Calculated properties

Calculations on polar o-HfO2 co-doped on the cation sublattice with Sr (6.25%) and Mo (6.25%) (zero pressure, single Hf28Sr2Mo2O64 SQS realization, uniform (no nucleation or domain walls) switching through the tetragonal phase) with HSE06 on r2SCAN+rVV10 geometries yield a computed energy band gap (at the transition state) of 3.50 eV.
With HSE06 on r2SCAN+rVV10 geometries, we obtain for the 8-formula-unit SrZrO3 perovskite supercell with 1 Ce substituted for Zr (unstressed P-1 structure) (remark: not checked against measurements) a computed energy band gap of 4.60 eV.
Calculations on perovskite CaTiO3 with 2 Ca replaced by Sr and 2 Ti by Zr in a supercell of 8 formula units (single SQS cell, no applied stress, Cc space group) with HSE06 on r2SCAN+rVV10 geometries (remark: not checked against measurements) yield a computed energy band gap of 4.25 eV.
With HSE06 on r2SCAN+rVV10 geometries, we obtain for Sc/Mo co-doped orthorhombic Pbcn HfO2 with 12.5% Sc and 6.25% Mo on the cation sites (fully relaxed, single Hf26Sc4Mo2O64 SQS) (remark: not checked against measurements) a computed energy band gap (counting any defect levels) of 3.49 eV.
Calculations on a periodic (001) heterostructure of alternating SrZrO3 and BaZrO3 perovskite layers ((m, n) = (1, 1) cation layers, stress σ = 0, space group P21/m) with DD-PBE0 on r2SCAN+rVV10 geometries (remark: not checked against measurements; its symmetry isn't settled) yield a computed energy band gap of 5.36 eV.
Calculations on strontium-doped Hf0.5Zr0.5O2, antipolar orthorhombic phase (Pbca), 3.12% of cation sites doped, 1.56% of oxygen sites vacant as compensation (εxx = εyy = +2% referred to the polar phase's (111) plane, this phase's own lowest-energy orientation, one SQS realization, Zr16Hf15SrO63) with HSE06 on r2SCAN+rVV10 geometries (remark: not checked against measurements) yield a computed energy band gap (counting any defect levels) of 5.44 eV.
Calculations on the polar Pca2₁ phase of Hf0.5Zr0.5O2 with 6.25 cat.% Lu and compensating vacancies on 1.56% of O sites (film orientation (001), +2% biaxial strain, single quasi-random Hf15Zr15Lu2O63 supercell, lowest unconstrained path located for switching 32 formula units) with HSE06 on r2SCAN+rVV10 geometries yield a computed energy band gap (at the transition state) of 5.10 eV.
With HSE06 on r2SCAN+rVV10 geometries, we obtain for the PtSSe/GaS (top/bottom) heterobilayer, AbbA BcA, PtSSe layer sequence S-Pt-Se from below (stacking written from the bottom layer up, anion sites capitalized, lattice mismatch fully accommodated by strain) (remark: not checked against measurements) a computed energy band gap of 1.89 eV.